When w-Al0.67Sc0.33N:La with La at 4.17% of cation sites (unstressed single-domain crystal, disorder represented by a single Al30Sc16La2N48 quasirandom cell) is calculated with DFT (r2SCAN) (remark: the same calculation in r2SCAN+rVV10 missed its lab check), the piezoelectric coefficient d33 is 20.3 pm/V, the piezoelectric coefficient d31 is -7.5 pm/V, the piezoelectric coefficient d15 is -3.5 pm/V and the effective d33,f of a film clamped by its substrate, along c is 11.39 pm/V.
We ran DFT (r2SCAN) on a Ga atom (bonded to 4 O; 3.38 Å from the defect) at an O vacancy holding one H (charge -1; as H on metal; the missing O was bonded to 1 In and 2 Ga; nearest metals Ga at 1.7 Å, Ga at 1.8 Å, In at 2.5 Å, Ga at 3.4 Å and Zn at 3.4 Å) in amorphous InGaZnO4 (cooled at 270 K/ps) (remark: not checked against measurements; a learned potential made the glass; metals trap two of the electrons, and in HSE06 such forms are almost never as stable as charge +1; includes a lasting rearrangement of the glass; without the cell's charged background, about 0.2 eV higher per unit of positive charge; with the core hole its sign may differ) and found that its ΔEB(Ga 1s, initial state) with respect to the pristine-film Ga average is 0.36 eV and its initial-state gallium 1s core-electron binding energy minus that of the same atom without the defect is 0.03 eV.
When C substituting for Al in alpha-aluminium oxide in R-3c, #167 (1×10²⁰ cm⁻³ defects in the +1 charge state, C displaced from the lattice site on relaxation, without phonon–carrier scattering) is calculated with r2SCAN + T-matrix and Boltzmann transport (remark: this method missed its lab check on dopants that give free carriers; the defect's scattering is probably a little low), the average rate of phonon scattering by defects at 2 THz is 1.5 ns⁻¹, the average rate of phonon scattering by defects at 3 THz is 7.5 ns⁻¹, the average rate of phonon scattering by defects at 4 THz is 24 ns⁻¹, the average rate of phonon scattering by defects at 6 THz is 170 ns⁻¹, the average rate of phonon scattering by defects at 8 THz is 200 ns⁻¹ and the average rate of phonon scattering by defects at 12 THz is 210 ns⁻¹.
We ran hybrid DFT (HSE06) on Ga substituting for Mg in normal spinel magnesium aluminum oxide and found that its r_min(Ga–O), charge state q = 0 is 2.00 Å, its Ga displacement from the ideal lattice site, charge state 0 is 0.00 Å, its r_min(Ga–O), charge state q = -1 is 2.13 Å and its Ga displacement from the ideal lattice site, charge state -1 is 0.01 Å.
We ran hybrid DFT (HSE06) on Co substituting for Si in 4H-carborundum in P63mc, #186 (hexagonal Si site, spin moment 3 μB in charge state 0 and 4 μB in charge state -1, metastable in charge state 0) (remark: the spin is unsure; such energies were too low in their lab check) and found that its vertical photoluminescence energy for electron capture at charge 0 is 2.00 eV, its vertical photoionization energy for electron emission from charge state -1 is 2.56 eV, its vertical PL energy, valence band hole captured by the defect at q = -1 is 0.58 eV and its vertical photoionization energy for hole emission from charge state 0 is 1.14 eV.
When slip by 1/2[1-10] on the (111) plane in aluminium antimonide in F-43m, #216 (shuffle set, p = 10×10²⁰ cm⁻³) is calculated with HSE06 on r2SCAN geometries (remark: not checked against measurements), the unstable stacking fault energy γ_usf with relaxation only normal to the slip plane is 934 mJ/m².
When free-standing 2H-WSe2 monolayer with Sn at the W site is calculated with r2SCAN+rVV10 (remark: such values missed their lab check), the donor level (1+/0) above Ev is 0.13 eV, the donor level (1+/0) below Ec is 1.58 eV, the (+1/0) charge transition level relative to the vacuum level is -5.22 eV, the acceptor level (0/1-) above Ev is 0.92 eV, the acceptor level (0/1-) below Ec is 0.78 eV and the (0/-1) charge transition level relative to the vacuum level is -4.43 eV.
When the aqueous cleavage of the Si-O bond of Si(OPO(OH)2)(OSiH3)2-OSiH3 (a cluster model of SiO2) by water (helped by H3PO4) (3 further explicit waters, etchant at 1 mol/L, associative path) is calculated with B3LYP-D4/C-PCM (remark: this method missed its lab check), the G(top) − G(bottom) at 25 °C for the two points that set the ωB97M-V barrier is 67.0 kJ mol⁻¹.
When the band of the Si-N stretch of NH2 bonded to Si (mixed with the motion of the slab's own bonds; 3 modes per cell) at the reacting site before the step N-H* + Hf(NEtMe)4 → N-Hf(NEtMe)3* + HNEtMe on β-Si3N4(0001) (NH2: 6.0 nm⁻², NH: 6.0 nm⁻²) (1.5 nm² surface cell) is calculated with rev-vdW-DF2 (remark: such values missed their lab check in r2SCAN+rVV10), the intensity-weighted centroid of the harmonic frequencies is 807 cm^-1.
We ran RPBE//rev-vdW-DF2 on cyclo[C(C(C)(CH3))CCC(CH)CHCH](ads) + O(ads) → cyclo[C(C(C)(CH3))CCC(C)CHCH](ads) + OH(ads) on Ru(0001) (remark: not checked against measurements) and found that its reaction energy for separately adsorbed reactants and products is 0.62 eV.
We ran harmonic transition-state theory on optB88-vdW//rev-vdW-DF2 on the reaction Al(CH3)3* + MoO2I2* → Al(CH3)3I* + MoO2I* on Mo(110) (remark: the same calculation in rev-vdW-DF2 missed its lab check on barriers; close to its periodic image, so may depend on the cell's size; only an estimate, as no saddle converged) and found that its log10 of the forward rate constant in site⁻¹ s⁻¹ at 200 °C and unit coverages is 0.9, its log10 of the forward rate constant in site⁻¹ s⁻¹ at 300 °C and unit coverages is 3.1 and its log10 of the forward rate constant in site⁻¹ s⁻¹ at 400 °C and unit coverages is 4.7.
We ran r2SCAN+rVV10//rev-vdW-DF2 on the sublimation Al2(NHtBu)2(NMe2)4(s) → Al2(NHtBu)2(NMe2)4(g) (P21/c molecular crystal with 2 formula units in the primitive unit cell) (remark: the same calculation in rev-vdW-DF2 missed its lab check on differences between like compounds) and found that its vibrationless sublimation energy Δ_subE at 0 K is 141.4 kJ mol⁻¹ and its approximate solid-to-gas enthalpy change at 298 K (static energy change − 2RT) is 136.4 kJ mol⁻¹.
When a F interstitial in α-quartz silicon dioxide in P3221, #154 (defect charge of -1) is calculated with DFT (r2SCAN) (remark: such values missed their lab check), the O 1s binding energy shift relative to defect-free bulk in the initial-state approximation (single atom 3.0 Å from the defect centre) is -0.79 eV and the O 1s binding energy shift relative to defect-free bulk in the initial-state approximation (single atom 3.4 Å from the defect centre) is -2.14 eV.
When intact adsorbed H2Se on Rh(111) (clean surface) (surface concentration Γ = 1.01 nm⁻²) is calculated with r2SCAN on r2SCAN+rVV10 geometries (remark: at best metastable, as a reacted form is lower), the work function Φ of the adsorbate/substrate system is 4.46 eV.
We ran scalar-relativistic r2SCAN on an isolated system of one neutral oxygen atom and one neutral mercury atom (lowest state found, E(AB) − E(A) − E(B)) (remark: not checked against measurements) and found that its pair potential V(r) at r = 1.8 Å is -0.196 eV and its pair potential V(r) at r = 2 Å is -0.568 eV.
We ran rev-vdW-DF2//r2SCAN+rVV10 on the reaction AsH2* + H* → AsH* + H2(g) (elimination from an adsorbed fragment; the group's H leaves with the other site's H) at two neighbouring rebonded atoms at a step's foot (Si-AsH2 and Si-H) on otherwise H-covered Si(001)-2×1 with rebonded SB steps (4.73 nm² cell) (remark: not checked against measurements) and found that its reaction energy including product desorption, at the best site found is 1.02 eV.